First-principles data

compound  symmetry  system  method  result
Ru  P63/mmc  randomly placed Zn atoms on Ru sites, 12.0 per 100 lattice sites  DFT (PBEsol)  smallest nearest-neighbour separation between zinc atoms 2.59 Å; minimum interatomic distance r_min for Zn-Ru pairs 2.59 Å; smallest nearest-neighbour separation between ruthenium atoms 2.54 Å
cubic molybdenum (Mo)  Im3̄m  random distribution of Zn on the Mo sublattice, N_defects/N_sites = 6.0/100  DFT (PBEsol)  smallest nearest-neighbour separation between zinc atoms 2.62 Å; minimum interatomic distance r_min for Zn-Mo pairs 2.66 Å; smallest nearest-neighbour separation between molybdenum atoms 2.62 Å